[r2SCAN] ThRh2In intermetallic (space group P6_3/mmc): net magnetization = 0.0 μB per atom